Computed values

Task: estimate the r²SCAN+rVV10 with HSE06 band edges result for interstitial H in RbTi2Br9 (space group P2/c) (in the growth that favours it most).
Answer: formation energy with Fermi level at valence band top (charge +1) -0.39 eV, formation energy with Fermi level at valence band top (charge 0) 1.48 eV and formation energy with Fermi level at valence band top (charge -1) 3.59 eV

Task: estimate the HSE result for the (001) face of CsNaMoO4·2H2O (space group P212121) (outermost layer Na, subsurface O, from the bulk band edges).
Answer: electron affinity 1.09 eV

Task: estimate the r²SCAN result for the (10-11) face of Ni15Ca5B4 (space group P63/mmc) (outermost layer 3 Ni, subsurface Ca and, on the other side, outermost layer Ca, subsurface CaNi and B).
Answer: mean surface energy 1.77 J/m² and mean tensile surface stress averaged over directions 1.5 N/m

Q: What does r²SCAN give for neutral Vac_Ga in Ga2Nb3ZrC2 (space group P3m1) (1a position, fractional coordinates 0, 0, 0.66, gallium-rich environment)?
A: The unrelaxed formation energy is 2.67 eV and the change of net moment is 0.0 μB.

Q: What does r²SCAN+rVV10 give for MnGeS4 (space group C2/m)?
A: The exfoliation energy is 18.4 meV/Å², the exfoliation energy is 61 meV/atom, the exfoliation energy from a better stacking is 19.0 meV/Å² and the layer ionisation energy is 6.50 eV.

Task: estimate the r²SCAN result for the (011) face of CuLaTeS (space group P21/c) (outermost layer Cu, subsurface Te, from the bulk band edges).
Answer: ionization energy 4.39 eV

Q: What does r²SCAN give for the Li_Ga–O_N center in hexagonal GaN?
A: The transition level above valence band (+1/0) is -0.10 eV and the transition level above valence band (0/-1) is 0.30 eV.

Task: estimate the r²SCAN+rVV10 with HSE06 band edges result for O_i in dehydroxylated pyrophyllite (Al2Si4O11) (space group P-1) (remark: further charges may be stable).
Answer: transition level above valence band (0/-1) 2.34 eV, transition level below conduction band (0/-1) 3.77 eV, transition level above valence band (-1/-2) 3.64 eV and transition level below conduction band (-1/-2) 2.48 eV